First-principles data

r2SCAN on HSE06 geometries predicts that Y at the Hf position complexed with an interstitial H atom in hafnium oxide (HfO2) [Pca2_1] (charge +1, spin 1/2, about C1 symmetry, nucleus: Hf with 7 O at 2.03 to 2.31 Å, 4.53 Å from the atom with the most spin) (remark: the electron may be partly the host's own; the isotropic part lacks core polarization) has a ¹⁷⁷Hf Fermi contact hyperfine interaction of 0.96 MHz and a ¹⁷⁷Hf anisotropic hyperfine parameter b (A∥ = a + 2b) of 2.31 MHz.